| Compound | Symmetry | System | Method | Remark | γ_surf [J/m^2] | measured |
|---|---|---|---|---|---|---|
| rock-salt PbTe | Fm-3m | (110) surface, 6.8 Å film | r2SCAN+rVV10 | doubtful: it includes the strain energy of another functional's geometry | 0.62 | - |
| rhombohedral SnZn₃Y₄ | R3̄m | (101̄0)-oriented surface, 5.8 Å thin film | WC | doubtful: it includes the strain energy of another functional's geometry | 1.44 | - |
| AlGeP | P3m1 | (11-20) surface, 7.8 Å film | DFT-HSE06 | doubtful: it includes the strain energy of another functional's geometry | 1.03 | - |
| Sr2IrCuO6 | I4/m | (100) surface, 8.0 Å film | DFT-r2SCAN | not the ground state | 1.23 | - |
| In3AlP4 | R-3m | (11-20) surface, 5.7 Å film | r2SCAN+D4 | - | 0.99 | - |
| trigonal ordered Ga₀.₂₅Al₀.₇₅P₀.₇₅As₀.₂₅ | P3m1 | (112̄0)-oriented surface, 5.8 Å thin film | PET-MAD-S 1.6 (machine-learned potential) | - | 0.88 | - |
| orthorhombic Ni₂Pt₃Co₃ | Immm | (1 0 0)-oriented surface, 9.1 Å thin film | EAM (force field) | - | 2.43 | - |
| VCrMnGe | F-43m | (110) surface, 6.1 Å film | DFT-r2SCAN | doubtful | 1.71 | - |
| tetragonal ordered Ba₀.₅Sr₀.₂₅Ca₀.₂₅ | P4mm | (1 1 0)-oriented surface, 13.5 Å thin film | DFT-PBEsol | - | 0.40 | - |
| perovskite GaLuO₃ | - | (1 0 0)-oriented surface, 5.5 Å thin film | DFT-r2SCAN | - | 1.49 | - |
| Li2PtF6 | P42/mnm | (100) surface, 9.3 Å film | DFT-r2SCAN | - | 1.31 | - |
| orthorhombic Y₂S₂Se | Immm | (0 1 0)-oriented surface, 10.7 Å thin film | DFT-HSE06 | - | 0.43 | - |
| tetragonal U₂N₂Te | I4/mmm | (1 0 1)-oriented surface, 11.0 Å thin film | DFT-r2SCAN | doubtful: it includes the strain energy of another functional's geometry | 1.09 | - |
| SrLaGaO4 | I4mm | (100) surface, 7.7 Å film | HSE12 | doubtful: it includes the strain energy of another functional's geometry | 1.09 | - |
| La2Rh2Zn | C2/c | (001) surface, 7.7 Å film | r2SCAN+D3(BJ) | - | 1.55 | - |
| monoclinic Sn₄Pd₂La₃ | C2/m | (0 1 0)-oriented surface, 7.0 Å thin film | vdW-DF-cx | doubtful: it includes the strain energy of another functional's geometry | 1.25 | - |
| Sc2Ag3 | I4/mmm | (110) surface, 9.8 Å film | DFT-PBEsol | - | 1.26 | - |
| tetragonal ordered Mg₀.₅Zn₀.₅Sc | P4/mmm | (1 1 0)-oriented surface, 9.4 Å thin film | DFT-PBEsol | - | 1.28 | - |
| Cs2PdSb2 | Cmcm | (010) surface, 7.5 Å film | DFT-HSE06 | - | 0.14 | - |
| α-cristobalite SiO₂ | - | (0 0 1)-oriented surface, 7.0 Å thin film | PET-OMat-S (machine-learned potential) | - | 1.91 | SiO2 (phase not stated): mean surface energy = 0.307 J/m² (silica) |
| orthorhombic PdRu₃Zr₂Si₃ | Amm2 | (0 1 0)-oriented surface, 21.7 Å thin film | DFT-PBEsol | - | 2.50 | - |
| Ta2NbMo8 | C2/m | (001) surface, 20.5 Å film | r2SCAN+SOC | doubtful: it includes the strain energy of another functional's geometry | 3.48 | - |
| Cs2KIrH6 | Fm-3m | (110) surface, 6.2 Å film | DFT (LDA) | doubtful: it includes the strain energy of another functional's geometry | 0.35 | - |
| orthorhombic Ba₂Si | Pnma | (0 1 0)-oriented surface, 10.5 Å thin film | r2SCAN+SOC | doubtful: it includes the strain energy of another functional's geometry | 0.49 | - |